Calculated properties

amorphous SiO2 with 4.1 OH per nm², MoF6 adsorbed on a full inhibitor layer of trimethoxy(propyl)silane (bound by Si(nPr)(OMe)3 + H* → SiC5H13O2* + CH4O; 2.8 per nm²), less one molecule per cell,, 1.45 nm² cell by rev-vdW-DF2//r2SCAN+rVV10 (remark: not checked against measurements; one patch of a glass that a learned potential made; the slab has a lower form) -> adsorption energy for molecular (undissociated) adsorption, negative if favorable -0.44 eV